Calculated properties

B substituting for one Ir atom in the first layer of the Ir(100) surface, boron relaxes away from the ideal site
functional: rev-vdW-DF2
remark: this method missed its lab check on pure metals; the real surface reconstructs, unlike this one
E_form(B_Ir) with respect to BH3(g) − 3/2 H2(g) and solid Ir: -1.26 eV
ΔE_seg (this site minus the equivalent site at 3.8 Å depth): -1.94 eV

gas-phase reaction RhCp(CO)(N2) → RhCp(CO) + N2
functional: ωB97M-V//PBE0-D3(BJ)
remark: not checked against measurements; a ground state's spin is unsure
enthalpy of bond dissociation at 298 K: 93.6 kJ/mol
ΔG_rxn at 298 K and 1 bar: 49 kJ/mol
ΔG_rxn at 500 K and 1 bar: 18 kJ/mol
ΔG_rxn at 700 K and 1 bar: -12 kJ/mol

free-standing (010) slab of polar orthorhombic (Pca21) HfO2 with 6 cation layers, polar c axis, 1×2 supercell, clean surfaces
functional: one-shot HSE06 on r2SCAN+rVV10 orbitals and geometries
remark: not checked against measurements
surface energy γ (mean of both faces): 1.93 J/m2
ΔE vs. bulk monoclinic (P21/c): 601.2 meV per cation
total energy of the corresponding bulk phase relative to the bulk m-phase (P21/c): 71.9 meV per cation

amorphous indium zinc oxide with an atomic In:Zn ratio of 5:1, In atom (bonded to 6 O at 2.12 to 2.26 Å), non-defective cell, melt-quench realization 1
functional: LAK on r2SCAN geometries
remark: such values missed their lab check, which had only other elements; a learned potential made the glass
¹¹⁵In quadrupole coupling C_Q (eQV_zz/h): 147 MHz

bare Rh(111), Cl atom (in ClSi; bonded to Si) of reacted SiCl2 (split into ClSi (on Rh) and Cl (on Rh)), coverage 1.01 per nm²
functional: r2SCAN+rVV10
remark: other products may be lower
internuclear distance of the chlorine-silicon bond: 2.03 Å
z − z(top heavy atom of the adsorbate-free surface): 3.7 Å

SiMe2(NMe2)2 adsorbed on bare Cu2O(111), molecularly adsorbed at 0.81 per nm²
functional: r2SCAN+rVV10
remark: the surface is metastable, as it has a lower form
Bader net charge on the adsorbed molecule or its fragments: 0.12 e
adsorption-induced change in vacuum level, ΔE_vac: -1.38 eV

cubic hafnium nitride (space group Fm-3m, No. 225), vacancy-mediated gold diffusion, Hf-site substitutional–vacancy pair, vacancy also on the Hf site
functional: RPBE on r2SCAN geometries
remark: not checked against measurements; activation energies built on it missed their lab check
migration energy for three-dimensional diffusion: 3.92 eV
maximum saddle-point energy of the dopant-moving jumps, with the lowest dopant–vacancy pair as zero: 3.92 eV

gas-phase dissociative electron attachment e⁻ + tBuBr → CH3CBrCH3 + CH3⁻, parent molecule: tert-butyl bromide
functional: PBE0-D3(BJ)//ωB97X-D3(BJ)
remark: not checked against measurements
thermodynamic threshold energy at 0 K: 3.61 eV

cubic nickel (space group Fm-3m, No. 225), substitutional cadmium atom (Cd_Ni)
functional: RPBE
solute local moment: -0.1 μB
total magnetization change on defect formation: -1.7 μB

amorphous In-Ga-Zn-O (In:Ga:Zn = 1:3:6), Zn atom (bonded to 4 O; 2.23 Å from the defect) at an O vacancy (charge +2; the missing O was bonded to 1 In and 3 Zn; nearest metals Zn at 2.2 Å, In at 2.4 Å, Zn at 2.8 Å, Ga at 3.0 Å and Zn at 3.0 Å)
functional: r²SCAN
remark: such values missed their lab check; a learned potential made the glass
⁶⁷Zn quadrupolar coupling constant C_Q: 16.5 MHz
ηQ: 0.82

gas-phase atomization of BeO to Be + O
functional: PBE0-D3(BJ)//ωB97X-D3(BJ)
remark: not checked against measurements
bond strength (BDE, 0 K): 4.40 eV

diamond cubic Si (space group Fd-3m), Al on Si's site next to interstitial H, charge 0, Cs symmetry, local vibrational mode: the highest of 2, mainly a stretch of Si-H
functional: r²SCAN
remark: rough, as the stretch pulls hard on its neighbours
Δω_harm (H→D at the defect): -641.8 cm^-1
ratio of harmonic wavenumbers before and after replacing the H atom in the defect with deuterium: 1.401

ScCl3 adsorbed on Al/Sc-terminated Al3Sc(111)
functional: r2SCAN+rVV10//rev-vdW-DF2
remark: the same calculation in rev-vdW-DF2 missed its lab check
adsorption energy E_ads (negative = bound): -3.12 eV
formation energy referenced to solid Sc and gas-phase HCl and H2: -7.66 eV

gas-phase reaction NH2Cl → NHCl + H
functional: a collision-limit estimate on ωB97M(2)//PBE0-D3(BJ)
remark: not checked against measurements
upper limit of log10 k∞ (k∞ in s⁻¹) at 200 °C: -25.7
upper limit of log10 k∞ (k∞ in s⁻¹) at 300 °C: -18.3
upper limit of log10 k∞ (k∞ in s⁻¹) at 400 °C: -13.1

180° domain wall on the (10-10) plane in wurtzite Al0.750Lu0.250N, inversion domain boundary of zigzag IDB* type, one randomly generated alloy arrangement with 216 sites
functional: r2SCAN on r2SCAN+rVV10 geometries
remark: not checked against measurements
domain wall energy density: 140 mJ/m²
mean areal energy barrier for flat-wall motion over one step: 409 mJ/m²

third transition state in the aqueous cleavage of the In-As bond of In(OH)2(H2O)-AsH2 (a cluster model of InAs) by water (helped by NH3), 3 further explicit waters, etchant at 1 mol/L, a path on which the metal first binds the new group; at this point: In-N breaks
functional: B3LYP-D4/C-PCM
In-As bond distance (bond to the leaving group): 2.792 Å
abs(ν_imag): 121 cm^-1

fluorine diffusion from below toward the Al(111) surface, 2.0 at./nm² of F, subsurface-to-surface migration between the most stable sites, starting depth up to 2.15 Å
functional: r2SCAN+rVV10 + harmonic transition-state theory on rescaled rev-vdW-DF2 geometries and vibrations
remark: not checked against measurements
log₁₀ rate constant (s⁻¹) at 200 °C: 8.6
log₁₀ rate constant (s⁻¹) at 300 °C: 9.3
log₁₀ rate constant (s⁻¹) at 400 °C: 9.8

methylated amorphous SiO2 (a model of SiOCH), with 2.8 Si-CH3 and 1.4 OH per nm², butanal adsorbed, 1.45 nm² cell
functional: transition-state theory on HSE06-D3(BJ)//r2SCAN+rVV10
remark: not checked against measurements; one patch of a glass that a learned potential made; the slab may have a lower form
Arrhenius parameter Ea of molecular desorption at 250 °C: 0.79 eV
log10 of the rate coefficient for molecular desorption in s⁻¹ at 150 °C: 8.0
log10 of the rate coefficient for molecular desorption in s⁻¹ at 250 °C: 9.8
log10 of the rate coefficient for molecular desorption in s⁻¹ at 350 °C: 11.0
log10 of the rate coefficient for molecular desorption in s⁻¹ at 450 °C: 11.8

hexagonal HfNiAl (space group P-62m, No. 189), r²SCAN geometry
functional: r2SCAN+SOC
G/A (ballistic) across (0001): 0.595 ×10¹⁵ S/m²
G/A (ballistic) across (10-10): 0.122 ×10¹⁵ S/m²
G/A (ballistic) across (11-20): 0.121 ×10¹⁵ S/m²
G/A (ballistic) across (10-11): 0.526 ×10¹⁵ S/m²

gas-phase reaction ZnMe(dmae) → ZnMe + dmae, dmae: 2-dimethylaminoethoxo
functional: a collision-limit estimate on PBE0-D3(BJ)
remark: not checked against measurements
upper limit of log10 k∞ (k∞ in s⁻¹) at 200 °C: -22.7
upper limit of log10 k∞ (k∞ in s⁻¹) at 300 °C: -15.3
upper limit of log10 k∞ (k∞ in s⁻¹) at 400 °C: -10.2

gaseous CoCl2(NMe3), name: dichloro(trimethylamine)cobalt
functional: ωB97M-V//ωB97X-D3(BJ)
E(anion, optimized) − E(anion, neutral geometry): -0.17 eV

CH2C(CH)N* → CH2C(C)N* + H* on the Si-terminated (10-11) surface of hexagonal MoSi2
functional: rev-vdW-DF2
remark: this method missed its lab check; the surface itself rearranges; the barrier may be far too high, as the path may not begin at the reactant's lowest pose
activation energy (Ea) relative to the adsorbed reactant state: 0.93 eV

aqueous conversion of [ZnCl(OH)(H2O)2] (distorted tetrahedral, singlet) to [ZnCl(OH)(H2O)] (trigonal planar, singlet), balanced with H2O(l)
functional: LC-ωPBE-D3(BJ)/SMD//B3LYP-D4 with no outer waters
remark: not checked against measurements
change in standard Gibbs free energy at 25 °C: 22.0 kJ/mol

aqueous-phase [Al(OH)4]−, tetrahedrally coordinated, S = 0 state
functional: ωB97M-V/SMD//B3LYP-D4 with no outer waters
q_IAO(Al): 1.50 e
IAO charge per coordinated OH group (avg.): -0.63 e
IAO partial charge of the most positively charged hydrogen atom: 0.388 e